Calculated properties

| Compound | Space group | System | Theory | Remark | Result |
|---|---|---|---|---|---|
| the gas-phase reaction VCl3(NMe2) → VCl3 + NMe2 | - | - | a collision-limit estimate on CCSD(T)//PBE0-D3(BJ) | not checked against measurements; the program warned about an electronic state | log10 of an upper bound on the high-pressure rate constant in s⁻¹ at 200 °C -14.8; log10 of an upper bound on the high-pressure rate constant in s⁻¹ at 300 °C -8.9; log10 of an upper bound on the high-pressure rate constant in s⁻¹ at 400 °C -4.8 |
| Mo((CH3)3CN)(N(CH3)2) adsorbed on Si-terminated hexagonal MoSi2(10-11) | - | - | r2SCAN+rVV10//rev-vdW-DF2 | the same calculation in rev-vdW-DF2 missed its lab check | formation energy relative to Mo(s), CH$_{4}$(g), NH$_{3}$(g) and H$_{2}$(g) 3.81 eV |
| a-In-Zn-O (cation ratio In:Zn = 1:3) | - | O atom (bonded to 3 In and 1 Zn; 2.74 Å from the defect) at an O vacancy holding two H (charge 0; as two H on metals; the missing O was bonded to 1 In and 3 Zn; nearest metals Zn at 2.1 Å, Zn at 2.1 Å, Zn at 2.3 Å, In at 2.3 Å and Zn at 3.2 Å) | HSE06 on r2SCAN geometries | such values missed their lab check; a learned potential made the glass | electric quadrupole coupling constant C_Q of the O-17 nucleus 2.88 MHz |
| titanium trialuminide (Al$_{3}$Ti) | I4/mmm | Ni atom occupying an Al lattice site ($\mathrm{Ni_{Al}}$), D0_22-ordered, aluminum site at Wyckoff 2b | DFT-PBEsol | it's magnetic in only some functionals | m$_{loc}$(Ni defect), sign relative to the total moment of the cell 0.00 Bohr magnetons |
| ferroelectric Pca2_1 Hf$_{0.5}$Zr$_{0.5}$O$_{2}$(001) film sandwiched between Mo(110) electrodes under short-circuit conditions | - | 8 cation planes thick, ordered alloy, bcc Mo strained to fit the film, abrupt single-domain model, polarization counted from cubic fluorite, with 1/2 O removed and 1/2 F added for each outermost cation at its top interface | TASK on r2SCAN+rVV10 geometries | not checked against measurements; such voltages were far off in lab checks, mostly with the wrong sign | built-in voltage V$_{bi}$ (top minus bottom electron barrier, D = 0) 0.00 V |
| tetragonal germanium dioxide | - | H-As pair ($\mathrm{H_{i}}$–$\mathrm{As_{Ge}}$), q = 0 | DFT (r2SCAN) | such values missed their lab check | initial-state ΔBE(O 1s) vs. defect-free crystal (single atom at r = 1.2 Å from defect center) 0.82 eV; initial-state ΔBE(O 1s) vs. defect-free crystal (single atom at r = 1.8 Å from defect center) -0.32 eV; initial-state ΔBE(O 1s) vs. defect-free crystal (single atom at r = 2.2 Å from defect center) -0.55 eV; initial-state ΔBE(Ge 2p) vs. defect-free crystal (single atom at r = 2.4 Å from defect center) 0.03 eV; initial-state ΔBE(O 1s) vs. defect-free crystal (single atom at r = 2.5 Å from defect center) -0.27 eV; initial-state O 1s BE shift vs. pristine bulk (one atom at 2.6 Å from the defect center, lower-valued of 2 distinct environments there) -0.05 eV |
| a-InGaZnO (In:Ga:Zn = 5:1:6) | - | O atom (bonded to 2 In and 1 Zn; 3.28 Å from the defect) at an O vacancy (charge +2; the missing O was bonded to 1 In, 1 Ga and 2 Zn; nearest metals Zn at 2.0 Å, Ga at 2.1 Å, In at 2.3 Å, Zn at 2.8 Å and Zn at 3.0 Å) | HSE06 on r2SCAN geometries | such values missed their lab check; a learned potential made the glass | electric quadrupole coupling constant C_Q of the O-17 nucleus 4.44 MHz |
| InGaZnO$_{4}$ in a low-density amorphous state at 5.24 g/cm³ | - | hydroxyl's O at interstitial H (charge +1) | r2SCAN with a full core hole | such values missed their lab check; a learned potential made the glass; some sites aren't minima in HSE06; some sites include a lasting rearrangement of the glass | defect-induced shift of the O K-edge XAS onset for the same atom (highest of 16 sites) 2.48 eV; standard deviation (1σ) of the O K-edge absorption onset shift over 16 sites 0.28 eV; E$_{onset}$(defect) − E$_{onset}$(defect-free) for the O K edge of the same atom, averaged over the 3 sites bound to 1 Ga and 1 Zn 1.65 eV; E$_{onset}$(defect) − E$_{onset}$(defect-free) for the O K edge of the same atom, averaged over the 3 sites bound to 2 In and 1 Zn 2.20 eV; E$_{onset}$(defect) − E$_{onset}$(defect-free) for the O K edge of the same atom, averaged over the 3 sites bound to 1 In and 1 Ga 1.96 eV; E$_{onset}$(defect) − E$_{onset}$(defect-free) for the O K edge of the same atom, averaged over the 3 sites bound to 1 In and 2 Zn 2.20 eV |
| α-cristobalite SiO2(101) with 4.9 single silanols per nm² | - | reaction O-H* + BBr3 → O-BBr2* + HBr (first ligand exchange), 1.63 nm² cell | ωB97M-V//r2SCAN+rVV10 with a CCSD(T) cluster correction | not checked against measurements | ΔE$_{ads}$ before reaction (negative if bound) -0.82 eV; E(separated products) − E(separated reactants) -0.78 eV; ΔE$_{rxn}$ from the separated reactants to the adsorbed products, prior to desorption -1.15 eV; energy required to desorb the gaseous product 0.37 eV |
| isolated neutral Sc–La diatomic system | - | lowest electronic state found, relative to the separated-atom limit | scalar-relativistic PBE0 | not checked against measurements | interaction energy at a separation of 0.7 Å 618.6 eV; interaction energy at a separation of 0.8 Å 390.2 eV; interaction energy at a separation of 0.9 Å 257.2 eV; interaction energy at a separation of 1 Å 169.8 eV; interaction energy at a separation of 1.1 Å 111.0 eV; interaction energy at a separation of 1.2 Å 74.08 eV |
| monoclinic β-Ga$_{2}$O$_{3}$ (C2/m) with 4.17% of the Ga atoms replaced by Ti (1.6×10²¹ cm⁻³) | - | dopants: neutral and periodic, site neighbors: 6 O, lattice: undoped r2SCAN, site symmetry: m, SOC: off | DFT (r2SCAN) | the same calculation in HSE06 missed its lab check; dopant states pin the Fermi level, so the carrier count is an estimate | Fermi energy E$_{F}$ above the valence-band maximum (VBM) 3.372 eV; doping-induced increase in optical bandgap 0.408 eV |
| 2-atom ruthenium nucleus on the clean distorted cubic TaN(100) surface | - | most stable cluster geometry obtained, surface reaction not included | DFT-PBEsol | the same calculation in r2SCAN+rVV10 missed its lab check; a soft, vacancy-free slab, unlike the real crystal | formation energy per atom relative to the bulk metal 2.03 eV; cohesive energy per atom of the adsorbed cluster, including its bonding to the surface, vs. free atoms (positive = bound) 5.74 eV |
| fluorinated (10-10) facet of wurtzite-phase ZnO carrying 11.9 F per square nanometre | - | ligand transfer F* + SiHCl(CH3)2 → H* + SiFCl(CH3)2, which hands H to a top Zn atom (originally bonded to 4 F and 1 O), 1.34 nm² supercell | r2SCAN+rVV10 | not checked against measurements; the surface is metastable, as it has a lower form | adsorption energy of the reactant in the initial state, negative when bound -0.65 eV; E$_{rxn}$ for the most stable form of the surface found, isolated reactants to isolated products -0.37 eV |
| Mo$_{3}$Al | Pm-3n | interstitial F diffusion | RPBE on rescaled r2SCAN geometries | not checked against measurements | migration energy for three-dimensional diffusion excluding zero-point energy 0.27 eV; E$_{m}$ for 3D diffusion (incl. r2SCAN ZPE) 0.25 eV |
| bare Ru(0001) | - | reaction Hf(NMe2)4 → Hf(NMe2)3* + NMe2* (Hf(NMe2)4 = tetrakis(dimethylamido)hafnium) at a full inhibitor layer of N,N-dimethylaniline (bound by PhNMe2 → C8H10N* + ½ H2; 1.9 per nm²), 1.57 nm² cell | optB88-vdW//r2SCAN+rVV10 | not checked against measurements; the inhibitors move aside, over an unknown barrier | ΔE$_{r}$ for forming the adsorbed products from the non-interacting reactants 0.36 eV |
| surface-bound SiI$_{2}$CH$_{3}$ on PtSi (011) in the b < a < c axis setting, Si-terminated | - | - | r2SCAN+rVV10//rev-vdW-DF2 | the same calculation in rev-vdW-DF2 missed its lab check | formation energy with CH$_{4}$(g), SiH$_{4}$(g), HI(g) and H$_{2}$(g) as reference species -2.85 eV |
| amorphous TiO$_{2}$ with 4.1 OH/nm² | - | reaction [C4H10O3P]H* + HfCl4 → [C4H10O3P]HfCl3* + HCl at a full inhibitor layer of butylphosphonic acid (bound by BuPO3H2 + OH* → PC4H10O3* + H2O; 3.4 per nm²), surface cell area 1.46 nm² | r2SCAN+rVV10 | not checked against measurements; one patch of a glass that a learned potential made | E(separated products) − E(separated reactants) -0.71 eV |
| the reaction Mo(N(CH3)2)2* + H* → Mo(N(CH3)2)* + HN(CH3)2* on Si-terminated Mo5Si3(110) | - | - | rev-vdW-DF2 | the saddle is only one stage's, and another may be higher; DFT didn't follow the whole path | d(Mo–N) at the transition state for the bond being cleaved 2.13 Å; length of the forming N-H bond in the transition state 1.50 Å; TS imaginary mode frequency with a frozen slab (absolute value) 1190 cm⁻¹; total net Bader charge of the adsorbed species in the TS geometry 0.17 e; ZPVE correction to the forward barrier height -0.05 eV |
| monoclinic zirconia | P2$_{1}$/c | O-Si pair ($\mathrm{O_{i}}$–$\mathrm{Si_{Zr}}$), charge -2, on the O site with 3 Zr at 2.05 to 2.16 Å, atom: Si with 4 O at 1.63 to 1.68 Å, part of the defect | DFT (r2SCAN) | - | QTAIM atomic charge of Si in the ground state 3.16 e |
| gas-phase reaction GaI3 + HF → GaFI2 + HI | - | - | ωB97M(2)//PBE0-D3(BJ) | - | enthalpy of reaction at 298 K 46.4 kJ mol⁻¹ |
| reaction Mo(CH2CHCH2)Cp(CO)2* → Mo(CH2CHCH2)Cp(CO)* + CO* on Mo(110) precovered with 4.6 H per nm² | - | supercell area of 1.75 nm² | rev-vdW-DF2 | - | d(Mo–C) at the transition state for the bond being cleaved 2.86 Å; TS imaginary mode frequency with a frozen slab (absolute value) 126 cm⁻¹; total net Bader charge of the adsorbed species in the TS geometry -2.68 e; ZPVE correction to the forward barrier height 0.00 eV |
| amorphous Si$_{3}$N$_{4}$ with surface densities of 4.3 NH$_{2}$ and 4.3 NH per nm² | - | reaction N-H* + PCl3 → N-PCl2* + HCl, surface cell area 1.16 nm² | HSE06-D3(BJ)//r2SCAN+rVV10 | not checked against measurements; its edge-sharing tetrahedra may be unusually reactive; one patch of a glass that a learned potential made; the adsorbed by-product has given its proton to another atom; the slab has a lower form | ΔE$_{r}$ for forming the adsorbed products from the non-interacting reactants -2.25 eV; energy of desorption of the volatile product 1.38 eV |
| amorphous HfO$_{2}$ with 6.7 OH/nm² | - | reaction O-[C5H13O2Si]* + Hf(OtBu)4 → O-Hf(OtBu)3* + [C5H13O2Si]OtBu* (Hf(OtBu)4 = tetrakis(tert-butoxo)hafnium) at a full inhibitor layer of trimethoxy(propyl)silane (bound by Si(nPr)(OMe)3 + H* → SiC5H13O2* + CH4O; 2.5 per nm²), less one molecule per cell,, surface cell area 1.19 nm² | HSE06-D3(BJ)//r2SCAN+rVV10 | not checked against measurements; one patch of a glass that a learned potential made | ΔE$_{r}$ for forming the adsorbed products from the non-interacting reactants 0.53 eV |
| tausonite (strontium titanate) | - | interstitial W atom ($\mathrm{W_{i}}$) | hybrid DFT (HSE06) | a lower state may be missing; spin-orbit coupling matters here, and is left out; less sure for a partly filled d or f shell; an unsure finite-size correction; the host's gap is unsure; this method missed its lab check | (5+/6+) transition level above the valence band 2.06 eV; (5+/6+) transition level below the conduction band 1.27 eV |
| Si dangling bond back-bonded to three Si atoms near the HfO$_{2}$/Si(001) interface | - | 0.7 Å into the Si from interface 2, the lower (001) face of Si against HfO2, total charge 0, reaction: Si-H → bare Si + H in a nearby bond | HSE06 + transition-state theory with a kT/h prefactor | one path at one site in one model; the atom ends bonded to another, not bare; the products have a lower arrangement; this method missed its lab check | log10 k$_{r}$ (s⁻¹, ZPE-corrected, T = 125 °C) 6.9; log10 k$_{r}$ (s⁻¹, ZPE-corrected, T = 400 °C) 9.6 |
| isolated neutral Sb–Os diatomic system | - | most stable electronic state found | scalar-relativistic r2SCAN | - | highest occupied molecular orbital energy at a separation of 0.4 Å -5.34 eV; highest occupied molecular orbital energy at a separation of 0.45 Å -5.51 eV; highest occupied molecular orbital energy at a separation of 0.5 Å -5.68 eV; highest occupied molecular orbital energy at a separation of 0.6 Å -3.10 eV; highest occupied molecular orbital energy at a separation of 0.7 Å -2.51 eV; highest occupied molecular orbital energy at a separation of 0.8 Å -3.21 eV |
| the reaction Sc(CH3CH(CH2)CH3)Br2* → ScBr2* + CH3CH(CH2)CH3* on Al/Sc-terminated Al3Sc(111) | - | - | RPBE//rev-vdW-DF2 | - | activation energy (E$_{a}$) relative to the adsorbed reactant state 0.52 eV |
| the gas-phase reaction WO2Br2 → WO2Br + Br | - | - | a collision-limit estimate on ωB97M(2)//PBE0-D3(BJ) | not checked against measurements | log10 of an upper bound on the high-pressure rate constant in s⁻¹ at 200 °C -25.3; log10 of an upper bound on the high-pressure rate constant in s⁻¹ at 300 °C -17.9; log10 of an upper bound on the high-pressure rate constant in s⁻¹ at 400 °C -12.7 |
| Ni substituting for Si at the metastable form of the coincidence interface of Si-terminated NiSi2(111) with O-terminated α-quartz SiO2(0001) | - | antisite substitution for Si at a distance of 2.0 Å from the interface plane, one antisite per 0.88 nm², 7:4 surface-cell coincidence, 19.1° rotation, strain on SiO$_{2}$ 2.4% and 2.4% | DFT (r2SCAN) | not checked against measurements; an idealized interface, with no sites tried inside the SiO2; the partner has distorted; the clean interface may be only metastable | E$_{seg}$ relative to a substitutional site in bulk NiSi$_{2}$ (negative if bound) 1.55 eV |
| β-phase Ga$_{2}$O$_{3}$(010) surface after hydroxylation, with areal densities of 5.8 nm⁻² for terminal OH and 5.8 nm⁻² for bridging OH | - | reaction O-H* + SnMe4 → O-SnMe3* + CH4 (first ligand exchange), 1.37 nm² supercell | r2SCAN+rVV10 | this method missed its lab check on barriers | forward reaction barrier from the adsorbed state 1.38 eV; ΔE$_{TS}$ with reactants at infinite separation as reference 0.73 eV; reverse reaction barrier relative to the adsorbed product state 2.04 eV; effective energy barrier including the desorption step (largest climb from any state to any later state) 1.38 eV |
| one Nb atom on defect-free freestanding single-layer 1T-PtSe$_{2}$ | - | - | RPBE on r2SCAN+rVV10 geometries | not checked against measurements; may not be converged | activation energy for penetration of the sheet from the site where it lands 1.03 eV |
| gaseous RhCp(NMe3) | - | name: (cyclopentadienyl)(trimethylamine)rhodium | ωB97M-V//ωB97X-D3(BJ) | not checked against measurements; a ground state's spin is unsure; the ion is at best metastable; a dipole-bound anion wouldn't show in this basis | adiabatic EA -0.07 eV |